LAK with a full core hole on r²SCAN geometries run on amorphous Ga-Zn-O with Ga:Zn = 1:1, O atom (neighbours Ga at 1.81 Å (which has 4 O), Ga at 1.84 Å (4 O), Zn at 2.16 Å (4 O)), melt-quench model no. 1, without defects, 1 eV smearing, energy calibration from the experimental ZnO peak position (remark: not checked against measurements; a learned potential made the glass) finished: peak cross-section of the O K-edge absorption (1st of 4 peaks) = 0.96 Mb, peak cross-section of the O K-edge absorption (2nd of 4 peaks) = 1.01 Mb, peak cross-section of the O K-edge absorption (3rd of 4 peaks) = 0.42 Mb, peak cross-section of the O K-edge absorption (4th of 4 peaks) = 0.40 Mb
r²SCAN with a full core hole run on a-InGaZnO4 model prepared by cooling at 270 K/ps, O atom (neighbours Ga at 1.92 Å (which has 4 O), Zn at 2.16 Å (4 O), In at 2.16 Å (6 O), In at 2.23 Å (5 O); 1.53 Å from the defect) at an O vacancy (charge +2; the missing O was bonded to 1 In and 2 Ga; nearest metals Ga at 2.0 Å, In at 2.1 Å, In at 2.8 Å, Ga at 3.0 Å and Ga at 3.1 Å), 1 eV smearing, energy calibration from the experimental ZnO peak position (remark: not checked against measurements; a learned potential made the glass) finished: peak cross-section of the O K-edge absorption (1st of 2 peaks) = 1.22 Mb, peak cross-section of the O K-edge absorption (2nd of 2 peaks) = 0.89 Mb
r²SCAN with half a core hole run on amorphous Ga-Zn-O with Ga:Zn = 1:2, O atom (of a hydroxyl; neighbours Ga at 1.87 Å (which has 4 O), Zn at 2.08 Å (4 O), Zn at 2.20 Å (4 O); H at 0.974 Å; 0.97 Å from the defect) at interstitial H (charge +1; as a hydroxyl; nearest metals Zn at 2.5 Å, Ga at 2.5 Å, Zn at 2.6 Å, Zn at 2.9 Å and Zn at 3.1 Å), 1 eV smearing, energy calibration from the experimental ZnO peak position (remark: not checked against measurements; a learned potential made the glass) finished: peak cross-section of the O K-edge absorption (the only peak) = 1.53 Mb
r²SCAN with half a core hole run on amorphous In-Zn-O with In:Zn = 1:2, O atom (neighbours Zn at 2.02 Å (which has 4 O), Zn at 2.04 Å (4 O), In at 2.09 Å (5 O), In at 2.16 Å (6 O)), melt-quench model no. 1, without defects, 1 eV smearing, energy calibration from the experimental ZnO peak position (remark: not checked against measurements; a learned potential made the glass) finished: peak cross-section of the O K-edge absorption (1st of 3 peaks) = 1.18 Mb, peak cross-section of the O K-edge absorption (2nd of 3 peaks) = 1.12 Mb, peak cross-section of the O K-edge absorption (3rd of 3 peaks) = 0.48 Mb
r²SCAN with a full core hole run on amorphous Ga-Zn oxide (Ga:Zn = 1:5), O atom (neighbours Ga at 1.83 Å (which has 4 O), Zn at 1.92 Å (4 O), Zn at 2.03 Å (4 O), Zn at 2.14 Å (3 O); 2.46 Å from the defect) at an O vacancy (charge 0; the missing O was bonded to 1 Ga and 2 Zn; nearest metals Zn at 1.6 Å, Zn at 1.6 Å, Ga at 2.4 Å, Zn at 2.7 Å and Zn at 2.8 Å), 1 eV broadening, energy scale calibrated to ZnO's measured peak (remark: not checked against measurements; a learned potential made the glass) finished: peak cross-section of the O K-edge absorption (1st of 2 peaks) = 1.20 Mb, peak cross-section of the O K-edge absorption (2nd of 2 peaks) = 0.42 Mb
r²SCAN with a full core hole run on a-In–Ga–Zn–O with cation ratio In:Ga:Zn = 1:4:1, O atom (of a hydroxyl; neighbours Zn at 2.01 Å (which has 4 O), In at 2.27 Å (5 O), In at 2.62 Å (7 O); H at 0.970 Å; 0.97 Å from the defect) at interstitial H (charge +1; as a hydroxyl; nearest metals Zn at 2.4 Å, In at 2.7 Å, In at 2.8 Å, Zn at 2.9 Å and Ga at 3.2 Å), 1 eV smearing, energy calibration from the experimental ZnO peak position (remark: not checked against measurements; a learned potential made the glass) finished: peak cross-section of the O K-edge absorption (1st of 2 peaks) = 1.69 Mb, peak cross-section of the O K-edge absorption (2nd of 2 peaks) = 0.70 Mb
r²SCAN with half a core hole run on amorphous In-Ga-Zn oxide (In:Ga:Zn = 2:1:3), O atom (neighbours In at 2.00 Å (which has 6 O), In at 2.10 Å (6 O), In at 2.10 Å (5 O); 3.4 Å from the defect) at an O vacancy (charge 0; the missing O was bonded to 2 In and 2 Zn; nearest metals Zn at 1.6 Å, In at 1.7 Å, In at 2.4 Å, Zn at 2.4 Å and Zn at 3.7 Å), 1 eV broadening, energy scale calibrated to ZnO's measured peak (remark: not checked against measurements; a learned potential made the glass) finished: peak cross-section of the O K-edge absorption (1st of 3 peaks) = 1.01 Mb, peak cross-section of the O K-edge absorption (2nd of 3 peaks) = 0.93 Mb, peak cross-section of the O K-edge absorption (3rd of 3 peaks) = 0.46 Mb
r²SCAN with half a core hole run on amorphous In-Ga-Zn oxide (In:Ga:Zn = 2:3:1), O atom (of a hydroxyl; neighbours In at 2.20 Å (which has 6 O), In at 2.24 Å (5 O), In at 2.26 Å (5 O); H at 0.980 Å; 0.98 Å from the defect) at interstitial H (charge +1; as a hydroxyl; nearest metals Zn at 2.5 Å, Ga at 2.6 Å, In at 2.6 Å, In at 2.7 Å and In at 2.7 Å), 1 eV broadening, energy scale calibrated to ZnO's measured peak (remark: not checked against measurements; a learned potential made the glass) finished: peak cross-section of the O K-edge absorption (1st of 2 peaks) = 0.78 Mb, peak cross-section of the O K-edge absorption (2nd of 2 peaks) = 1.80 Mb